amorphous ternary oxide containing indium and zinc in a mole ratio of 2 to 1, O atom (bonded to 2 In and 2 Zn; 2.96 Å from the defect) at interstitial H (charge -1; as a hydroxyl; nearest metals Zn at 2.4 Å, Zn at 2.6 Å, In at 2.7 Å, In at 2.8 Å and In at 2.8 Å) by r2SCAN meta-GGA (remark: such values missed their lab check; a learned potential made the glass; it may ionize in a larger cell; metals trap two of the electrons, and in HSE06 such forms are almost never as stable as charge +1; the sign means little, as η is near 1) -> ¹⁷O quadrupole coupling C_Q (eQV_zz/h) -2.00 MHz, quadrupolar asymmetry parameter η<sub>Q</sub> 0.91
one adsorbed Mn atom on a (111)-oriented Cu substrate compressed by 3% along both in-plane directions by RPBE (remark: the same calculation in r2SCAN+rVV10 missed its lab check on metal adatoms) -> adatom adsorption energy E<sub>ads</sub> (gas-phase atom as zero, negative if bound) -1.927 eV
amorphous oxide with a metal composition of In:Ga:Zn = 5:1:6, nearest metal to an H on metal at interstitial H (charge -1) by r²SCAN ΔSCF (remark: not checked against measurements; a learned potential made the glass; some sites include a lasting rearrangement of the glass; most sites probably have a lower form) -> 1σ scatter in ΔE<sub>B</sub>(In 3d) over 9 sites where the atom is In 0.20 eV, 1σ scatter in ΔE<sub>B</sub>(Zn 2p) over 18 sites where the atom is Zn 0.24 eV
atomic Si adsorbed on Si-terminated IrSi(011) (axes b < a < c) precovered with 12.7 Si per nm², A = 1.57 nm² by rev-vdW-DF2 (remark: this method missed its lab check on clean surfaces; the surface itself rearranges) -> formation energy w.r.t. SiH<sub>4</sub>(g) + H<sub>2</sub>(g) -0.28 eV, shift in adsorption energy vs. the clean surface (positive if weaker) 0.45 eV